First-principles data

## ZnInGaO4 (R3m), Ca on Ga's site, ordered model, charge -1, no free-carrier scattering, 1e20 defects/cm³, 300 K, relaxation-time approximation
HSE06 (partly with r2SCAN force constants) + T-matrix and Boltzmann transport results
remark: the same calculation in r2SCAN missed its lab check on dopants that give free carriers; the defect's scattering is probably a little low; the real, disordered material conducts heat much less well
MFP at the 50% point of the phonon thermal conductivity accumulation function: 180 nm